Relaxed structures from a DFT study of La on Zr's site next to a vacancy of O in ZrSiO4 (I41/amd)

They can include metastable forms, forms that only their symmetry keeps from distorting, and reference structures, such as a clean host or a free molecule. Many lattices were held, and may come from another functional. Learned potentials proposed many of the starting structures, and made any amorphous part.

A supercell with the defect (1 La, 119 O, 30 Si and 29 Zr atoms, charge -2, net moment 1 μB), relaxed in HSE06:
179
Lattice="-9.9342 3.3114 -8.982 3.3114 9.9342 8.982 9.9342 -3.3114 -8.982" pbc="T T T"
Si 0.005 1.462 -15.788
O -1.211 1.714 -14.601
O 1.219 1.717 -14.595
Zr -3.257 1.658 -14.217
O 3.361 -0.43 -13.777
O -0.012 3.775 -13.117
Zr 0.008 1.672 -12.755
O -4.511 1.667 -12.296
O -2.078 1.658 -12.296
O 2.099 1.665 -12.283
O 2.085 4.95 -11.662
Zr 6.633 -1.661 -11.231
Si -3.292 1.662 -11.223
Si 3.32 1.676 -11.215
Zr 0.003 4.97 -11.232
O 0.011 0.438 -10.786
O -6.587 2.863 -10.826
O 0.003 2.884 -10.8
O 3.316 7.02 -10.3
O -3.27 2.885 -10.154
O 3.323 0.446 -10.149
O 3.319 2.889 -10.136
Si 0.017 1.663 -9.734
Si 6.627 1.654 -9.732
Zr -3.317 4.968 -9.729
Zr 3.309 5.025 -9.717
O 5.402 -1.666 -9.298
O 7.826 -1.683 -9.34
O -5.401 4.954 -9.303
O -1.227 4.984 -9.309
O 1.203 4.978 -9.32
O 5.416 4.967 -9.316
O 1.231 1.66 -8.651
O 5.411 1.653 -8.655
O -1.192 1.664 -8.646
O 1.034 8.265 -8.61
Si 6.635 -1.662 -8.236
Zr -3.272 1.655 -8.229
Zr 3.322 1.66 -8.238
Si -6.632 4.956 -8.237
Si -0.006 4.978 -8.236
La 3.311 8.573 -8.209
O 3.306 6.109 -7.851
O 3.325 -0.441 -7.823
O 3.312 3.693 -7.777
O -3.303 3.752 -7.811
O -3.328 6.183 -7.813
O 6.635 -0.435 -7.168
O 6.612 3.745 -7.155
O 0.005 3.754 -7.17
O -6.633 6.183 -7.169
O -6.632 3.75 -7.145
O -0.03 6.179 -7.139
O 6.645 6.172 -7.136
Zr 6.624 1.649 -6.738
Zr 0.018 1.661 -6.746
Si 3.308 4.947 -6.744
Si -3.324 4.968 -6.733
Zr -0.015 8.276 -6.716
O 2.101 1.64 -6.313
O 4.539 1.637 -6.318
O -4.514 1.653 -6.323
O -2.081 1.659 -6.308
O 8.707 1.657 -6.306
O -4.544 8.276 -6.309
O -2.111 8.277 -6.32
O 2.006 8.256 -6.132
O 4.618 8.255 -6.133
O -4.537 4.976 -5.657
O -2.103 4.961 -5.659
O 2.092 4.966 -5.651
O 4.523 4.972 -5.653
O 8.715 4.957 -5.656
Si -3.307 1.657 -5.24
Si 3.322 1.653 -5.242
Si 9.927 1.653 -5.235
Zr -6.668 4.967 -5.232
Zr -0.006 4.976 -5.243
Zr 6.615 4.97 -5.235
Si -3.32 8.275 -5.239
Si 3.312 8.285 -5.179
O 0.006 2.884 -4.86
O 0.004 0.445 -4.846
O 6.62 0.446 -4.82
O 6.614 2.876 -4.819
O 6.679 7.049 -4.79
O -6.62 7.063 -4.827
O -0.06 7.055 -4.791
O -0.044 9.507 -4.801
O 3.325 0.435 -4.168
O -3.332 2.877 -4.168
O 3.337 2.875 -4.174
O 9.93 2.882 -4.17
O -3.308 7.06 -4.161
O -3.315 9.494 -4.167
O 3.312 7.059 -4.1
O 3.315 9.5 -4.097
Si 0.003 1.67 -3.778
Zr 9.932 4.965 -3.754
Si 6.619 1.66 -3.741
Zr -3.325 4.966 -3.748
Zr 3.301 4.973 -3.742
Si -6.622 8.276 -3.742
Si -0.016 8.287 -3.732
Si 6.639 8.281 -3.732
O -5.4 4.988 -3.311
O -1.227 4.969 -3.327
O 1.206 4.984 -3.327
O 5.391 4.97 -3.33
O 7.824 4.954 -3.318
O -1.247 1.706 -2.748
O 1.252 1.706 -2.748
O 5.402 1.652 -2.663
O 7.835 1.669 -2.664
O -5.393 8.258 -2.683
O 1.21 8.287 -2.664
O 5.417 8.284 -2.659
O -1.228 8.298 -2.649
O 7.848 8.28 -2.643
Zr 3.305 1.646 -2.254
Si -0.012 5.02 -2.249
Si 6.601 4.967 -2.247
Zr -3.317 8.28 -2.241
Zr 3.31 8.288 -2.232
O -3.313 3.749 -1.826
O 3.298 3.745 -1.827
O 9.894 3.752 -1.843
O -3.301 6.184 -1.824
O 3.298 6.18 -1.809
O 9.896 6.177 -1.843
O -3.268 10.371 -1.841
O 6.573 3.745 -1.177
O -0.01 6.24 -1.189
O 6.581 6.189 -1.179
O 0.039 10.377 -1.168
O -0.008 3.838 -1.144
Zr 0.002 1.731 -0.84
Si 9.828 4.963 -0.757
Si -3.207 11.584 -0.758
Si 3.289 4.959 -0.745
Zr -0.003 8.283 -0.741
Zr 6.63 8.281 -0.749
O 2.11 1.625 -0.356
O -2.094 8.286 -0.319
O 2.096 8.277 -0.326
O 4.533 8.275 -0.326
O -2.098 4.969 0.334
O 2.079 4.962 0.337
O 4.502 4.958 0.334
O 8.587 4.967 0.282
O -1.968 11.593 0.285
O -4.347 11.571 0.371
Si 3.314 8.274 0.746
Zr -0.008 4.906 0.768
Zr 6.58 4.967 0.751
Si -3.313 8.279 0.755
O 0.001 2.842 1.197
O -0.011 7.046 1.168
O 6.621 7.061 1.163
O 0.005 9.49 1.171
O 3.312 7.056 1.82
O 9.948 7.065 1.836
O 3.316 9.495 1.816
Si -0.007 8.263 2.238
Si 6.641 8.279 2.239
Zr 3.293 4.953 2.253
Zr -3.297 11.582 2.264
O 1.213 4.965 2.677
O 1.215 8.276 3.303
O 5.415 8.28 3.299
O 7.852 8.281 3.32
Zr 3.316 8.275 3.721
O 3.308 6.177 4.153
O -0.006 10.371 4.813
Zr 6.642 8.275 5.222
O 2.088 8.268 5.591
O 4.543 8.266 5.588
Si 3.317 8.282 6.666
O 3.316 9.59 7.594
